alpha-alumina [R-3c, #167], Zr–N complex (ZrAl–NO), charge +1, spin 1/2, about C1 symmetry, nucleus: Al with 5 O at 1.81 to 2.03 Å and 1 N at 1.93 Å, 1.93 Å from the atom with the most spin | PBEsol on HSE06 geometries (remark: the isotropic part lacks core polarization) | isotropic hyperfine parameter a for ²⁷Al: -20.7 MHz | ²⁷Al anisotropic hyperfine constant b (A∥ = a + 2b): 1.15 MHz